Simulation summary

When the elementary step MoCl5* → MoCl4* + Cl* on CO-covered Mo(321) with 7.2 preadsorbed CO per nm² (cell cross-section 1.11 nm^2) is calculated with harmonic transition-state theory on optB88-vdW//rev-vdW-DF2 (remark: the same calculation in rev-vdW-DF2 missed its lab check on clean surfaces' barriers; the layer rearranges into a higher form than its reference, and a lower one may exist; it may split as it lands; may be too fast, as any rise to the separated fragments isn't counted), the base-10 logarithm of the forward reaction rate constant in s⁻¹ at 200 °C is 11.0, the base-10 logarithm of the forward reaction rate constant in s⁻¹ at 300 °C is 11.3 and the base-10 logarithm of the forward reaction rate constant in s⁻¹ at 400 °C is 11.5.

When a surface Zr atom (bonded to 6 O and H; 1.6 Å below the adsorbate-free surface's top heavy atom; one of 2 alike) beside intact adsorbed SiH4 on (-111)-oriented monoclinic ZrO2 after surface hydroxylation (4.5 × 10¹⁴ OH/cm² in bridging sites) (coverage = 0.75/nm2) is calculated with HSE06 ΔSCF on r2SCAN+rVV10 geometries (remark: its lab check passed, but had no case like this; its calibration, in a metal, may not carry over; a bond of the surface opens; less sure for a transition metal in a compound), the Zr 3d5/2 core ionization energy (relative to the vacuum level of the surface with no adsorbate, calibrated using one experimental peak) is 186.07 eV.

We ran r2SCAN+rVV10 on the etch step (*N)SiF3 + HF(g) + H2O(g) → *NH + H2O(g) + SiF4(g) (HF breaking the last Si-N back bond, with H2O as the proton's relay; once the site has reacted with 2 HF) on amorphous Si3N4 substrate covered with NH2 at 4.3 per nm² and NH at 4.3 per nm² (reaction site: Si, initial bonds to F: 1.58, 1.58 and 1.58 Å, to N: 1.67 Å, bond broken: 1.67 Å, cell area: 1.16 nm²) (remark: not checked against measurements; its edge-sharing tetrahedra may be unusually reactive; one patch of a glass that a learned potential made; one site of one small amorphous model; the surface is metastable, as it has a lower form) and found that its overall reaction energy (isolated reactants to isolated products) is -0.14 eV, its energy change on forming the adsorbed products from the separated reactants is -1.06 eV and its ΔE_des for removal of both gas-phase products is 0.93 eV.

When the band of the rock of CH3 bonded to N (mixed with the antisymmetric deformation of CH3 bonded to N; the highest in wavenumber of 3 such; 4 modes per cell) at the reacting site after the step Hf(NMe2)4 → Hf(NMe2)3* + NMe2* on adsorbate-free Ge(100) with tilted dimers in a p(2×2) arrangement (supercell cross-section 1.3 nm²) is calculated with rev-vdW-DF2 (remark: the product may have lower forms), the harmonic vibrational frequency (intensity-weighted average) is 1233 cm^-1.

When an O atom (bonded to 3 Ga; 3.70 Å from the defect) at interstitial H (charge -1; as a hydroxyl; nearest metals Ga at 2.3 Å, Ga at 2.5 Å, Ga at 2.6 Å, Ga at 2.7 Å and Ga at 2.7 Å) in amorphous indium gallium oxide with an atomic In:Ga ratio of 1:5 is calculated with HSE06 on r2SCAN geometries (remark: such values missed their lab check; a learned potential made the glass; metals trap two of the electrons, and in HSE06 such forms are almost never as stable as charge +1; includes a lasting rearrangement of the glass), the C_Q(¹⁷O) is 6.62 MHz.

When hydrolytic cleavage of the B–N bond of the BN cluster B(NH2)2-NHB(NH2)2 in aqueous solution (associative pathway in pure water, 3 extra explicit H2O) is calculated with PBE0-D3(BJ)/SMD//B3LYP-D4 (remark: this method missed its lab check; in ωB97M-V/SMD it lies below a neighboring minimum, so is no barrier from that side), the ΔG‡(TS2, H transfer) measured from the separated reactants at 25 °C is 34.8 kJ/mol and the ΔG(TS3, H transfer) vs. separated reactants at 25 °C is 33.1 kJ/mol.

We ran HISS on O interstitial in amorphous In-Ga-Zn-O (In:Ga:Zn = 5:1:6) (remark: a learned potential made the glass; not checked against measurements; it may sooner change its charge at most sites; a lower hop is often missed) and found that its standard deviation over sites of the lowest single-hop barrier (charge 0, the O-O bond passes to another pair of O) is 0.36 eV.

We ran HSE06-D3(BJ)//r2SCAN+rVV10 with a ωB97M-V cluster correction on the reaction Al(CH3)3(g) + H* → Al(CH3)2* + CH4(g) (exchange with a surface group; the two bonds swap partners) at a surface Si atom on H-covered 4H-SiC(11-20) (1.07 nm² cell) (remark: not checked against measurements) and found that its E(TS) − E(adsorbed reactants) is 1.95 eV, its E(TS) − E(separated reactants) is 1.23 eV, its reverse activation energy relative to the adsorbed products is 1.63 eV and its effective barrier with desorption included (largest climb from any state to a later one along the reaction path) is 1.95 eV.

We ran HSE06 on r2SCAN geometries on an O atom (bonded to 4 Zn; 3.58 Å from the defect) at an O vacancy holding two H (charge 0; as two H on metals; the missing O was bonded to 2 Ga and 1 Zn; nearest metals Ga at 1.8 Å, Zn at 2.0 Å, Ga at 2.8 Å, Zn at 3.2 Å and Zn at 3.3 Å) in amorphous Ga-Zn oxide (Ga:Zn = 1:5) (remark: such values missed their lab check; a learned potential made the glass; includes a lasting rearrangement of the glass) and found that its C_Q(¹⁷O) is 2.24 MHz.

When interstitial oxygen near the 4H-SiC(1-100)/SiO2 interface (0.0 Å into the 4H-SiC from interface 2, bonded to 2 Si at charge +1, bonded to 2 Si at charge -2) is calculated with HISS (remark: one site in one model; one charge is only metastable; the defect moves or rebonds away from this site; the same calculation in HSE06 missed its lab check), the +1/0 trap level above the valence band edge of 4H-SiC is -0.02 eV.

We ran r2SCAN meta-GGA on bismuth on the titanium sublattice at the γus configuration for (10-10) slip by 1/3[-12-10] in hexagonal Ti in P63/mmc, hexagonal (remark: this method probably overstates the magnetism) and found that its magnetic moment of the bismuth atom on the lattice site closest to the fault is 0.03 Bohr magnetons and its μ(Bi) far from the fault is 0.00 Bohr magnetons.

When the reaction in which H2O2 in water oxidizes the aluminum–antimony bond of the AlSb model cluster Al(OH)2(H2O)-SbH2 (3 additional explicit water molecules, 1 M etchant, stepwise oxidation) is calculated with ωB97M-V/SMD//B3LYP-D4 (remark: this method missed its lab check; the metal has fewer neighbors than in many solids, so may react far more easily than its film; the metal may hold too few waters; ωB97M-V's barriers on metals are below measured ones), the Δ‡G at 25 °C (greatest increase from the reactants or any preceding local minimum) is 36.9 kJ/mol and the log10 of the Eyring rate constant per bond (s⁻¹) at 25 °C and 1 M etchant is 6.3.

We ran r2SCAN+rVV10//rev-vdW-DF2 on SiCl2OCH(CH3)2* dissociating to CH3CH(CH3)O* + SiCl2* on Si/Ti-terminated C54 TiSi2(131) in the a < b < c axis convention (remark: the same calculation in rev-vdW-DF2 missed its lab check; the saddle has no imaginary mode on a rigid slab; the barrier may be too low, as DFT didn't follow the whole path) and found that its activation barrier relative to the adsorbed reactant is 0.67 eV.

We ran LAK on r2SCAN geometries on an O atom (bonded to 2 Ga and 1 Zn; 2.78 Å from the defect) at an O vacancy (charge 0; the missing O was bonded to 2 Ga and 1 Zn; nearest metals Ga at 1.5 Å, Ga at 1.7 Å, Zn at 2.6 Å, Zn at 3.2 Å and Ga at 3.6 Å) in amorphous gallium zinc oxide with an atomic Ga:Zn ratio of 2:1 (remark: such values missed their lab check; a learned potential made the glass) and found that its C_Q(¹⁷O) is 5.43 MHz.

When a Ga atom (bonded to 4 N at 1.90 to 1.98 Å; 1.9 Å from the defect's centre; 1.6 Å into the GaN from the interface at the N face (000-1) of GaN) at an N dangling bond (backed by three Ga) (charge -1; 0.9 Å into the GaN from the interface at the N face (000-1) of GaN) in a stack of HfO2-on-GaN heterostructure with (0001) substrate orientation is calculated with HSE06 ΔSCF (remark: atoms' shifts narrowly missed their lab check; one small model of the interface), the ΔBE(Ga 2p) vs. the interior average of defect-free GaN is -0.68 eV.

We ran r2SCAN meta-GGA on an O atom (bonded to 2 Ga and 1 Zn; 3.28 Å from the defect) at an O vacancy with one H 2.2 Å away (charge -1; as H on metal; the missing O was bonded to 2 Ga and 2 Zn; the metals nearest to the vacant site are Ga at 1.4 Å, Ga at 1.6 Å, Zn at 2.1 Å, Zn at 2.6 Å and Zn at 2.7 Å) in amorphous gallium zinc oxide with an atomic Ga:Zn ratio of 1:1 (remark: such values missed their lab check; a learned potential made the glass; metals trap two of the electrons) and found that its C_Q(¹⁷O) is 4.99 MHz and its ηQ is 0.46.

We ran r2SCAN on r2SCAN+rVV10 geometries on a freestanding Hf0.5Zr0.5O2 membrane with (101) faces and 10 cation layers, derived from the polar oIII polymorph (Pca2_1) (clean slab, c as the polar axis, Hf layers alternating with Zr layers) (remark: not checked against measurements; it may have no barrier to the lower form; only metastable) and found that its vacuum-level shift on going from the negatively to the positively polarised face is -2.77 eV.

When an N atom (bonded to 2 C and Si, and to Ta of the surface; one of 2 alike) of intact adsorbed SiMe2(NMe2)2 on uncovered (110) face of tantalum (coverage = 0.81/nm2) is calculated with r2SCAN ΔSCF on r2SCAN+rVV10 geometries (remark: its lab check passed, but had no case like this; at best metastable, as a reacted form is lower), the N 1s binding energy (referenced to the Fermi level, calibrated to one measured line) is 399.99 eV.

We ran r2SCAN meta-GGA on interstitial Rh in amorphous TeO2 (charge state +1, averaged over the lowest-energy site in each cell) (remark: this method missed its lab check; a learned potential made the glass) and found that its distance from Rh to its nearest neighbor is 2.00 Å.

When an O atom (bonded to 3 Ga; 2.73 Å from the defect) at an O vacancy holding one H (charge +1; as H on metal; the missing O was bonded to 3 Ga; nearest metals Ga at 1.6 Å, Ga at 1.9 Å, Ga at 3.0 Å, Ga at 3.2 Å and Ga at 3.6 Å) in amorphous gallium zinc oxide with an atomic Ga:Zn ratio of 5:1 is calculated with LAK on r2SCAN geometries (remark: such values missed their lab check; a learned potential made the glass; includes a lasting rearrangement of the glass), the C_Q(¹⁷O) is 5.75 MHz.

We ran r2SCAN+rVV10 on the reaction Zr(NMe2)4 → Zr(NMe2)3* + NMe2* (dissociative adsorption) on clean anatase (101) face of TiO2 (slab area 1.16 nm² per cell) and found that its final length of the Zr-O bond formed in the reaction is 2.05 Å and its final length of the N-Ti bond formed in the reaction is 1.92 Å.

We ran HSE06 hybrid DFT on Zr_Si–P_Si in low quartz (SiO2) (charge 0, spin 1/2, about C1 symmetry, nucleus: Zr with 5 O at 1.92 to 2.76 Å, part of the defect, 3.15 Å from the atom with the most spin) (remark: this charge is never the stable one) and found that its quadrupolar coupling constant of ⁹¹Zr is 44.9 MHz, its quadrupolar asymmetry parameter ηQ is 0.44, its local spin population from Voronoi analysis is 0.002 electrons and its d-projected spin magnetization within the atom's PAW sphere is 0.001 electrons.

We ran HSE06-D3(BJ)//r2SCAN+rVV10 on the reaction AsH2C(CH3)3(g) + Cl* → AsHC(CH3)3* + HCl(g) (exchange with a surface group; the molecule's H atom bonds to the surface group's Cl atom, and the rest of the molecule stays on the surface) at a surface In atom on otherwise clean (110)-oriented InAs surface (next to an H-covered As atom, in-plane cell area 1.57 nm²) (remark: not checked against measurements; a lower path may exist; no saddle was found; the barrier may be largely the molecule's release from another site) and found that its surface reaction barrier from the adsorbed reactant, E_act is 1.87 eV.

We ran r2SCAN meta-GGA on interstitial I in Pt in Fm-3m (most stable site, I next to 9 Pt, host Pt displaced off the lattice sites, I taken from I2 gas) (remark: not checked against measurements; run without spin, though r2SCAN would give the crystal moments; the small cell strains the interstitial, raising its energy) and found that its energy of solution ΔE_sol (ZPE not included) is 7.44 eV and its dissolution energy including zero-point vibrational energy is 7.47 eV.